First-principles data

| Formula | Symmetry | System | Functional | Remark | Result |
|---|---|---|---|---|---|
| 3-atom W cluster on hydroxylated α-Al₂O₃(0001), with 15.3 bridging OH per nm² | - | lowest form found, unreacted with the surface | rev-vdW-DF2 | the same calculation in r2SCAN+rVV10 missed its lab check; the intact adatom is only metastable; rests on an intact structure that is metastable against reacting with the surface | binding energy per atom against isolated adatoms (positive if bound) 3.05 eV |
| gas-phase dissociation Mo(acac)3⁻ → Mo(acac)2⁻ (rearranged) + acac | - | acac: acetylacetonato | ωB97M-V//ωB97X-D3(BJ) | not checked against measurements; spin-contaminated; a ground state's spin is unsure | dissociation energy at 0 K 3.94 eV |
| Pca2_1 HfO₂(001) ferroelectric capacitor with IrAl(110) top and bottom electrodes in short circuit | - | 8 cation planes thick, CsCl-type IrAl strained to fit the film, abrupt single-domain model, polarization counted from cubic fluorite, polarized from bottom to top, with one O moved from the film's outermost layer into the electrode at the bottom interface, one per 79 Å², neutral cell, planes counted from the interface that the polarization points away from | r2SCAN+rVV10 | not checked against measurements | mean cation Bader charge in cation plane 1 2.50 e; mean cation Bader charge in cation plane 2 2.66 e; mean cation Bader charge in cation plane 3 2.65 e; mean cation Bader charge in cation plane 4 2.65 e; mean cation Bader charge in cation plane 5 2.66 e; mean cation Bader charge in cation plane 6 2.66 e |
| amorphous indium-zinc oxide (1:2 In:Zn) | - | O atom (bonded to 1 In and 2 Zn; to 2 In and 1 Zn without the defect; 2.73 Å from the defect) at interstitial H (charge -1; as a hydroxyl; nearest metals Zn at 2.5 Å, In at 2.8 Å, Zn at 2.9 Å, Zn at 3.1 Å and In at 3.1 Å) | r2SCAN | not checked against measurements; a learned potential made the glass; it may ionize in a larger cell; metals trap two of the electrons, and in HSE06 such forms are almost never as stable as charge +1; without the cell's charged background, about 0.2 eV higher per unit of positive charge; with the core hole its sign may differ | initial-state O 1s binding-energy shift (relative to its element's mean in the defect-free film) -0.27 eV; initial-state O 1s binding-energy shift (relative to the same atom without the defect) -0.35 eV |
| SiHCl₂* → SiCl₂* + H* on the Ni/Si-terminated NiSi(010) surface (lattice parameters b < a < c) | - | - | harmonic transition-state theory on r2SCAN+rVV10//rev-vdW-DF2 | the same calculation in rev-vdW-DF2 missed its lab check on barriers | log10 of the forward rate constant in s⁻¹ (200 °C) 9.0; log10 of the forward rate constant in s⁻¹ (300 °C) 9.9; log10 of the forward rate constant in s⁻¹ (400 °C) 10.4; log10 of the backward rate constant in s⁻¹ (300 °C, per site at unit coverages) 3.0 |
| beta-gallium oxide | No. 12 | hafnium-oxygen pair (Hf(Ga)–Oᵢ), in its lowest form at each charge | HSE06 | not checked against measurements | change in formation energy at a hydrostatic volume change of -1.5% (charge -1, Fermi level at the valence band top) 314 meV; change in formation energy at a hydrostatic volume change of +1.5% (charge -1, Fermi level at the valence band top) -306 meV; change in formation energy at +2% biaxial strain in the (001) plane (charge -1, Fermi level at the valence band top) -699 meV; change in formation energy at -1% strain under uniaxial stress along [100] (charge -1, Fermi level at the valence band top) 51 meV; change in formation energy at +1% strain under uniaxial stress along [100] (charge -1, Fermi level at the valence band top) -54 meV |
| aluminum nitride (AlN) | - | chromium at the aluminum position (CrAl), neutral, 3 unpaired electrons, 1e20 defects/cm³, averaged over directions | r2SCAN + T-matrix and Boltzmann transport | this method missed its lab check; leaves out scattering by the defect's spin or reorientation | lattice thermal conductivity at 200 K 203 W/(m K); lattice thermal conductivity at 400 K 114 W/(m K); lattice thermal conductivity at 600 K 80.8 W/(m K) |
| a bilayer of GaSe-type GaInSe2 (Se-Ga-In-Se from the bottom) on ZrSe2 in AbC AbbA stacking | - | sites lettered from the bottom, anions in capitals, strained to a common lattice | LDA | not checked against measurements | valence band maximum relative to the vacuum above -6.042 eV; conduction band minimum relative to the vacuum above -5.617 eV |
| CH₃C(C)NC adsorbed on the mixed aluminum/cobalt-terminated (110) face of CoAl already covered with 3.3 AlCl species per square nanometer | - | 0.91 nm² cell | RPBE//rev-vdW-DF2 | the same calculation in rev-vdW-DF2 missed its lab check on clean surfaces; the program warned about an electronic state | change in adsorption energy from the clean surface (positive if weaker) 0.11 eV |
| CH₃CH(CH₃)N* dissociation to CH₃CH(CH₂)N* + H* on the CoSi₂(110) surface exposing both Co and Si | - | - | RPBE//rev-vdW-DF2 | not checked against measurements | reaction energy (each species adsorbed separately) 0.69 eV |
| silicon (Si) | - | interstitial cobalt (Coᵢ), charge 0, spin 1/2, about D3d symmetry, nucleus: Si with 1 Co at 2.33 Å and 4 Si at 2.33 to 2.43 Å, 2.33 Å from the atom with the most spin, mean of 6 alike | DD-PBE0 on HSE06 geometries | not HSE06's ground state; the isotropic part lacks core polarization | isotropic ²⁹Si hyperfine coupling a 9.96 MHz; axial ²⁹Si hyperfine coupling b (A∥ = a + 2b) -0.41 MHz |
| amorphous indium gallium zinc oxide with an atomic ratio of In:Ga:Zn = 5:1:3 | - | H atom (of a hydroxyl; nearest O at 1.008 and 1.62 Å; its O has In at 2.11 Å (which has 6 O), Zn at 2.13 Å (5 O)) at interstitial H (charge +1; as a hydroxyl; nearest metals In at 2.5 Å, In at 2.6 Å, Zn at 2.6 Å, In at 2.7 Å and Zn at 2.7 Å) | HSE06 on r2SCAN geometries | such values missed their lab check, which had only other elements; a learned potential made the glass | quadrupole coupling C_Q of ²H 0.174 MHz; field-gradient asymmetry η 0.01 |
| an O vacancy with added 2 H near the interface of Al2O3 on In0.5Ga0.5As(110) | - | 0.3 Å into the amorphous Al2O3 from interface 1, the upper (110) face of In0.5Ga0.5As against Al2O3 | HSE06 | one site in one model; includes a wider rearrangement of the stack; not checked against measurements | passivation reaction energy (negative if exothermic) exchanging atoms with H2 molecules (Fermi level at mid-gap of In0.5Ga0.5As) 0.10 eV |
| Ni2Si | Pnma | Ta migration by the vacancy mechanism, on Ni's site, paired with a vacancy of Ni, axes b < a < c, rich limits set by the pure elements or spontaneous vacancies, ignoring other compounds | r2SCAN | this method missed its lab check; diffusion in real samples may be far faster | activation energy of diffusion with equilibrium vacancies (Ni-rich) 2.66 eV; activation energy of diffusion with equilibrium vacancies (Si-rich) 1.86 eV |
| hydroxylated monoclinic-phase HfO₂(1̄11) at 2.3 terminal plus 2.3 bridging OH per nm² | - | reaction O-GaMe2* + H2O → O-GaMe(OH)* + CH4 (co-reactant's ligand exchange; following O-H* + GaMe3 → O-GaMe2* + CH4; the grafted Ga is bonded to one O and one OH of the surface), 1.31 nm² cell | HSE06-D3(BJ)//r2SCAN+rVV10 | - | computed gap of the thin slab with its surface states (before the step) 5.44 eV; highest occupied level of the slab (before the step, relative to vacuum) -7.17 eV; lowest unoccupied level of the slab (before the step, relative to vacuum) -1.73 eV; computed gap of the thin slab with its surface states (at the transition state) 5.81 eV; computed gap of the thin slab with its surface states (after the step, with any gaseous product gone) 5.88 eV; highest occupied level of the slab (after the step, with any gaseous product gone, relative to vacuum) -7.30 eV |
| rearranged form of fluorinated hexagonal La₂O₃(0001), with F, after replacing 5.0 O per nm² by 2 F each | - | reaction O(surface) + F2(g) → 2 F(surface) + 1/2 O2(g), 1.20 nm² cell | HSE06//r2SCAN+rVV10 | not checked against measurements | mean reaction energy (from zero up to this coverage) -5.40 eV |
| CHCC* → CCC* + H* on the Al-terminated D0₂₃ ZrAl₃(110) surface | - | - | r2SCAN+rVV10//rev-vdW-DF2 | the same calculation in rev-vdW-DF2 missed its lab check | activation barrier from the adsorbed reactant 1.13 eV |
| gallium nitride (GaN) | - | boron-manganese pair (BGa–MnGa), charge -1, spin 5/2, about C1 symmetry, nucleus: B with 4 N at 1.58 to 1.70 Å, part of the defect, 3.13 Å from the atom with the most spin | r2SCAN on HSE06 geometries | in a test radical the isotropic part was over 25% off the all-electron value | isotropic ¹¹B hyperfine coupling a 2.36 MHz; axial ¹¹B hyperfine coupling b (A∥ = a + 2b) 0.80 MHz |
| anatase-phase TiO₂ (space group I41/amd) with 1.56% of the Ti atoms replaced by Sb (4.6×10²⁰ cm⁻³) | - | periodic array of neutral dopants, at the undoped r2SCAN lattice, no spin-orbit coupling | TASK on r2SCAN geometries | not checked against measurements | band velocity relative to the undoped band's (corrected for the array's band folding, at the Fermi surface) 0.98; spectral weight kept by the unfolded band (at the Fermi surface) 97 %; share of the band on Sb (at the Fermi surface) 0.0 %; share of the band on the replaced atom before doping (at the Fermi surface) 1.5 % |
| Si₃H₈* → SiH₃SiH₂SiH₂* + H* on Si-precovered Co/Si-terminated CoSi(100) (13.7 Si/nm²) | - | 1.17 nm² cell | harmonic transition-state theory on rev-vdW-DF2 | this method missed its lab check on clean surfaces' barriers | log10 of the forward rate constant in s⁻¹ (200 °C) 5.6; log10 of the forward rate constant in s⁻¹ (300 °C) 6.7; log10 of the forward rate constant in s⁻¹ (400 °C) 7.4; log10 of the backward rate constant in s⁻¹ (300 °C, per site at unit coverages) -1.3; log10 of the reaction probability per collision from the gas (300 °C) -5.1 |
| single Ru adatom at an A step (with a square microfacet), with W in every third site of its edge, of Ru(0001) | - | - | transition-state theory on r2SCAN+rVV10 with PBEsol's prefactor | this method missed its lab check on barriers; the slab's magnetism may be an artefact; the added element's arrangement is assumed; the prefactor is assumed, and may be tenfold off | rate per path of descending the step by exchange (25 °C) 740 s⁻¹; rate per path of descending the step by exchange (100 °C) 64000 s⁻¹; rate per path of descending the step by exchange (250 °C) 1e+07 s⁻¹; rate per path of descending the step by exchange (400 °C) 1.8e+08 s⁻¹ |
| Cr at the Σ9 (114)[1-10] symmetric tilt grain boundary in bcc Mo | - | one solute atom per 0.84 nm² | r2SCAN | only its sign was checked against measurements | Rice-Wang change in the work of separation per solute atom (negative if embrittling) (solute at its most stable site on either fracture surface) -0.03 eV; change in the work of separation per area (solute at its most stable site on either fracture surface) -0.01 J/m² |
| OH-terminated α-cristobalite SiO₂(101) with 4.9 OH nm⁻² as single silanols | - | reaction O-H* + GaCl3 → O-GaCl2* + HCl (first ligand exchange), 1.63 nm² cell | HSE06-D3(BJ)//r2SCAN+rVV10 | not checked against measurements | adsorption energy before reaction (negative if bound) -1.32 eV; reaction energy (from the separated reactants to the separated products) -0.53 eV; reaction energy (from the separated reactants to the adsorbed products, before desorption) -0.91 eV; desorption energy of the gaseous product 0.39 eV |
| gas-phase formation of Sn(C₂H₅)Cl and Al(C₂H₅)₂Cl from SnCl₂ and Al(C₂H₅)₃ via ligand exchange | - | - | ωB97X-D3(BJ) | - | transition-state entropy at 298 K and 1 bar (relative to the separated reactants, singlet path, step 2 of 2) -195.8 J/(mol K); zero-point contribution to the transition-state enthalpy (relative to the separated reactants, singlet path, step 2 of 2) 6.5 kJ/mol |